Simulation summary

## Rh2CuZn6 (space group C2/m)
r2SCAN results
real part ε1 of the complex permittivity for 633 nm light: -5.2
imaginary part of the dielectric function at 633 nm: 17

## orthorhombic BaNi₅P₃ (space group #63)
r2SCAN results
real part ε1 of the complex permittivity for 633 nm light: -1.7
imaginary part of the dielectric function at 633 nm: 19

## VMnSb (space group F-43m)
r2SCAN results
real part ε1 of the complex permittivity for 633 nm light: 7.1
imaginary part of the dielectric function at 633 nm: 15

## tetragonal SrNiIrP₂ (space group #119)
r2SCAN results
real part ε1 of the complex permittivity for 633 nm light: -3.0
imaginary part of the dielectric function at 633 nm: 7.4

## orthorhombic Rh₂Zn₅ (space group #55)
r2SCAN results
real part ε1 of the complex permittivity for 633 nm light: 2.5
imaginary part of the dielectric function at 633 nm: 17

## Ba2MgZn5 (space group P1)
r2SCAN results
real part ε1 of the complex permittivity for 633 nm light: -7.1
imaginary part of the dielectric function at 633 nm: 17

## tetragonal SrNi₄B₄ (space group #86)
r2SCAN results
real part ε1 of the complex permittivity for 633 nm light: -1.3
imaginary part of the dielectric function at 633 nm: 15

## rhombohedral LaMg₃Ag₄ (space group #166)
r2SCAN results
real part ε1 of the complex permittivity for 633 nm light: -11
imaginary part of the dielectric function at 633 nm: 14

## rhombohedral Dy₂PtAl₆Si₄ (space group #166)
r2SCAN results
real part ε1 of the complex permittivity for 633 nm light: 7.6
imaginary part of the dielectric function at 633 nm: 25

## LaCuSi (space group I41md)
r2SCAN results
real part ε1 of the complex permittivity for 633 nm light: 3.2
imaginary part of the dielectric function at 633 nm: 14

## hexagonal V₄InC₂P (space group #187)
r2SCAN results
real part ε1 of the complex permittivity for 633 nm light: 7.9
imaginary part of the dielectric function at 633 nm: 20

## tetragonal Ba₂AgAu₄Sn₃ (space group #115)
r2SCAN results
real part ε1 of the complex permittivity for 633 nm light: -0.66
imaginary part of the dielectric function at 633 nm: 21

## ScTaN2 (space group R3m)
r2SCAN results
real part ε1 of the complex permittivity for 633 nm light: 31
imaginary part of the dielectric function at 633 nm: 22

## NbV2Mo6 (space group P-1)
r2SCAN results
real part ε1 of the complex permittivity for 633 nm light: -3.2
imaginary part of the dielectric function at 633 nm: 29

## orthorhombic La₂Rh₄Sn₃ (space group #64)
r2SCAN results
real part ε1 of the complex permittivity for 633 nm light: 2.4
imaginary part of the dielectric function at 633 nm: 20

## monoclinic Ni₈In₂Sb (space group #12)
r2SCAN results
real part ε1 of the complex permittivity for 633 nm light: -6.2
imaginary part of the dielectric function at 633 nm: 14

## LuCu5 (space group F-43m)
r2SCAN results
real part ε1 of the complex permittivity for 633 nm light: -4.8
imaginary part of the dielectric function at 633 nm: 23

## tetragonal CaIr₂Al₂ (space group #129)
r2SCAN results
real part ε1 of the complex permittivity for 633 nm light: 0.38
imaginary part of the dielectric function at 633 nm: 21

## tetragonal Co₂Pt (space group #139)
r2SCAN results
real part ε1 of the complex permittivity for 633 nm light: -13
imaginary part of the dielectric function at 633 nm: 25

## tetragonal YRhSn₃ (space group #107)
r2SCAN results
real part ε1 of the complex permittivity for 633 nm light: 0.47
imaginary part of the dielectric function at 633 nm: 25

## tetragonal Mg₃Ga₁₂Sn (space group #123)
r2SCAN results
real part ε1 of the complex permittivity for 633 nm light: -51
imaginary part of the dielectric function at 633 nm: 22

## tetragonal MgMn₂AlGe₂ (space group #99)
r2SCAN results
real part ε1 of the complex permittivity for 633 nm light: 12
imaginary part of the dielectric function at 633 nm: 23

## Y5Cu3 (space group P4/mmm)
r2SCAN results
real part ε1 of the complex permittivity for 633 nm light: -6.2
imaginary part of the dielectric function at 633 nm: 12

## tetragonal Ir₂VGa (space group #139)
r2SCAN results
real part ε1 of the complex permittivity for 633 nm light: 18
imaginary part of the dielectric function at 633 nm: 29